Calculated properties

Q: What does r²SCAN+DMFT at 600 K with a fixed double counting, paramagnetic give for ZrWTc2 (space group No. 225)?
A: The paramagnet's gap by DMFT is 0.0 eV, the mass enhancement by DMFT is 1.05, the instantaneous local moment by DMFT is 1.627 μB and the lasting local moment by DMFT is 0.00 μB.

Task: estimate the r²SCAN+DMFT at 600 K with J = 0 eV and a fixed double counting, paramagnetic result for Ti6PtAu (space group Pm-3) (j: 0.0, double counting: fixed, bands: r2scan, kelvin: 600).
Answer: paramagnet's gap by DMFT 0.0 eV, mass enhancement by DMFT 1.15, electronic heat capacity coefficient γ by DMFT, per formula unit 18.5 mJ/(mol K²), paramagnet's largest lasting local moment along one axis by DMFT 0.09 μB and largest instantaneous local moment along one axis by DMFT 1.47 μB